* marcasite-type FeP2 (Pnnm), (010) surface, 8.5 Å film: PW91 (remark: doubtful) work function 5.24 eV
* InCu7O4 (P2/m), N substituting for O (4-fold site), 1 in 8: DFT (PBEsol) lattice constant a 4.338 Å, lattice constant b 5.727 Å, lattice constant c 6.667 Å, mean distance from the doped site to its 4 nearest neighbours 1.808 Å, change in volume per atom -1.314 %
* InPbTe2 (R-3m, no. 166), (11-20) surface, 4.5 Å thick layer: DFT (PBE) density of states within about 0.2 eV of the Fermi level 0.469 states/eV per atom
* Zn4SeS3 (P-43m, no. 215): MACE-MPA-0 (machine-learned potential) energy of formation -0.78 eV/atom
* CoPtNi, (001)-oriented film, ~13 Å thick ({0001} of the parent hexagonal lattice), outermost Pt replaced by Al: DFT (PBEsol) work function 4.63 eV
* Zr4Te3SSe4, two-dimensional (2D) nanosheet: hybrid DFT (HSE06) (remark: doubtful: the step to a band edge, which was taken from another method's bands, may not hold here) calculated band gap 0.38 eV
* HfTiMo2C4 (C2/m): DFT (PBE) elastic Debye temperature 682.6 K
* Al2AsP (P3m1, no. 156), (11-20) surface, 11.9 Å thick layer: DFT (PBE) mean distance to the nearest neighbour 2.385 Å, distance between the film's outermost nuclei 10.56 Å, shortest distance between two atoms 2.318 Å
* IrPtCo2Ni4Si8 (Cm, no. 8): rSCAN (remark: doubtful: it includes the strain energy of another functional's geometry) energy of mixing from IrCoNi2Si4 and PtCoNi2Si4 in the Pm structure -0.306 meV/atom
* K3Ta2NbO9 (P4/mmm), neutral Nb-on-Ta antisite, 30-atom cell: HSE06@PBE calculated widest gap near the Fermi level 3.525 eV, calculated gap between filled and empty levels 3.525 eV
* Hf2SiGeO8 (Cmmm): DFT (r2SCAN) bulk modulus 251 GPa
* lanthanum yttrium oxide (LaYO3) (P-3m1, no. 164), (11-20) surface, 7.6 Å thick layer: MACE-MPA-0 (machine-learned potential) surface energy 1.08 J/m2
* Cd2SeTe (P3m1, no. 156), (11-20) surface, 6.7 Å thick layer: PBE0@PBE calculated band gap 3.08 eV
* Si3Ge5 (P-43m), Ga substituting for Si, 16.7% Ga: DFT (PBEsol) lattice constant a 5.605 Å, mean distance from the doped site to its 4 nearest neighbours 2.425 Å, change in volume per atom 0.938 %
* CdInGaSe4 (I-4, no. 82): revPBE bulk modulus 27 GPa
* ScGaN2 (P3m1, no. 156), neutral missing Ga atom, 36-atom supercell, elemental reference states: AM05 (remark: doubtful: it includes the strain energy of another functional's geometry) defect formation energy 7.24 eV
* NbVO5 (Cm, no. 8), (010) surface, 3.7 Å thick layer: RPBE ionization energy 6.45 eV
* TiW3Al2C2 (P3m1, no. 156), Mo-on-W substitution (site 2 of 3), substituted fraction x = 1/12: MACE-MPA-0 (machine-learned potential) substitution energy -0.36 eV
* Y2PtZn (P4/mmm), Ga substituting for Zn, 25% Ga: DFT (PBEsol) density of states within about 0.4 eV of the Fermi level 0.593 states/eV per atom
* Ta2Nb3N5 (P-6m2, no. 187), neutral missing Nb atom (site 2 of 2), simulation box of 40 atoms: DFT (r2SCAN) density of states within about 0.4 eV of the Fermi level 0.192 states/eV per atom
* Zn5S3Se2 (R3m, no. 160): DFT (PBEsol) volume 20.4 Å³/atom
* HfZr3N4 (Pmmm), C substituting for N (site 3 of 3), 1 in 16: AM05 density of states within about 0.4 eV of the Fermi level 0.304 states/eV per atom
* Al4P3As (Amm2, no. 38), neutral missing Al atom (next to 4 P), biaxially strained by -1.2% in the (001) plane, supercell of 32 atoms, pure-element chemical potentials: PBE+D3 (remark: doubtful: it includes the strain energy of another functional's geometry) defect formation energy 5.08 eV
* aluminum arsenide (AlAs), (110) surface, 16.2 Å thick layer: DFT (PBE) electron affinity 4.29 eV; vs experiment: AlAs (zincblende, F-43m): electron affinity = 3.5 eV (298 K)